formula & symmetry & case & measured & method & remark & result \\
\hline
Ag₁₂In₆Sn & R3̄, No. 148 & neutral indium vacancy defect, 38-atom simulation cell & - & HISS & - & electronic density of states near the Fermi level (within about 0.4 eV) 0.292 states/eV per atom \\
Ca₂Rh₃CuSb₄ & P4̄m2, No. 115 & neutral hydrogen in an interstitial position, 30-atom cell, μi = μi(pure element) & - & DFT (PBEsol) & - & formation energy -0.01 eV \\
CaNbO₄ & P1̄, No. 2 & - & - & r2SCAN meta-GGA & doubtful & conduction-band effective mass 2.33 mₑ \\
L12 TiPt₃ & Pm3̄m, No. 221 & substitutional iridium impurity at the titanium site, 1 of 8 replaced & - & vdW-DF3-opt2 & doubtful & electronic density of states near the Fermi level (within about 0.4 eV) 0.727 states/eV per atom \\
La₂Pd₂Sn & - & (100) thin film, thickness t ≈ 12 Å (ordered-cell indices), Sm substitution at the outermost La sites & - & DFT (PBEsol) & - & mean NN distance 2.873 angstrom; thickness excluding van der Waals radii 10.22 angstrom; substituent–host nearest-neighbor distance in the film 2.926 angstrom \\
aragonite CaCO3 & Pnma & (001) surface, 7.9 Å film & CaCO3 (R-3c): surface energy 0.23 J/m² (single crystal, 298 K) & HSE06 hybrid DFT & - & surface energy γ 0.62 J/m² \\
TaSn₃TeS₅Se₂ & Pm, No. 6 & - & - & rev-vdW-DF2 & - & reflectance at 589 nm 31.65 %; refractive index at a wavelength of 589 nm 3.111; k (589 nm) 1.142; refractive index at a wavelength of 193 nm 1.773; k (193 nm) 2.457 \\
YPdAu₄ & R3m, No. 160 & substitutional lithium impurity at the gold site (6-fold site), 1 of 16 replaced & - & DFT-LDA & - & electronic density of states near the Fermi level (within about 0.4 eV) 0.397 states/eV per atom \\
Zr₃Fe₄In & C2/m, No. 12 & - & - & HSEsol & - & average volume per atom 14.9 Å^3/atom \\
CuNiO₂ & - & (100) thin film, thickness t ≈ 7 Å (ordered-cell indices), Na substitution at the outermost Cu sites & - & BEEF-vdW & - & calculated VBM–CBM gap 0.00 eV \\
La2Pd4Ge3As & P4mm & neutral As-on-Ge antisite (site 3 of 3), 30-atom cell & - & v2-sregTM & - & electronic density of states near the Fermi level (within about 0.4 eV) 0.491 states/eV per atom \\
Ti3VCo4 & P4/mmm & (110) surface, 4.1 Å film & - & DFT (PBEsol) & - & electronic density of states near the Fermi level (within about 0.2 eV) 0.987 states/eV per atom; largest local magnetic moment (spin contribution) 0.000 Bohr magnetons \\
Pd₃Ag(0001) & P6₃/mmc, No. 194 & 4.6 Å thick & - & EAM (force field) & - & surface energy γ 1.34 J/m² \\
La₄CoBi₂(100) & I4/mmm, No. 139 & 9.9 Å thick & - & r2SCAN meta-GGA & - & mean NN distance 2.889 angstrom; distance between the top and bottom atomic planes of the slab 8.158 angstrom; separation of the closest pair of atoms 2.329 angstrom \\
CaIn₂PbBr₆ & R3, No. 146 & - & - & r2SCAN meta-GGA & - & average volume per atom 36.9 Å^3/atom \\
Ta2NbWC4 & R3m & (11-20) surface, 6.2 Å film & - & DFT (PBEsol) & - & electron work function 4.33 eV \\
CsPbCl₂Br & Cmmm, No. 65 & substitutional gold impurity at the lead site, 1 of 6 replaced & - & r2SCAN meta-GGA & doubtful & ΔE_sub 3.26 eV \\
La₃RuTe(010) & C2/m, No. 12 & 4.3 Å thick & - & HSE06 hybrid DFT & doubtful: it includes the strain energy of another functional's geometry & surface energy γ 0.66 J/m² \\
Co₃Zn(112̄0) & P6̄m2, No. 187 & 3.8 Å thick & - & r2SCAN meta-GGA & - & mean NN distance 2.387 angstrom; distance between the top and bottom atomic planes of the slab 2.712 angstrom; separation of the closest pair of atoms 2.288 angstrom \\
Pd₂NiSn₄ & R3̄m, No. 166 & - & - & PET-OMat-S (machine-learned potential) & - & formation enthalpy -0.35 eV per atom \\
ZrTiSe₄ & P2/m, No. 10 & substitutional carbon impurity at the selenium site (next to 1 Ti and 2 Zr), 1 of 16 replaced & - & r2SCAN meta-GGA & - & electronic density of states near the Fermi level (within about 0.4 eV) 0.320 states/eV per atom \\
La₄AgZn₂Al(101̄0) & R3̄m, No. 166 & 7.6 Å thick & - & mBEEF & doubtful: it includes the strain energy of another functional's geometry & surface energy γ 0.88 J/m² \\
Ti₂CuAl(001) & P2₁/m, No. 11 & 22.5 Å thick & - & r2SCAN meta-GGA & - & mean NN distance 2.626 angstrom; distance between the top and bottom atomic planes of the slab 20.47 angstrom; separation of the closest pair of atoms 2.512 angstrom \\
ZrPd₉Sb₂ & P4/mmm, No. 123 & neutral palladium vacancy defect (site 3 of 4), 24-atom simulation cell & - & r2SCAN meta-GGA & - & average outward displacement of the defect's nearest neighbors -0.028 angstrom; largest atomic shift in the host crystal 0.066 angstrom \\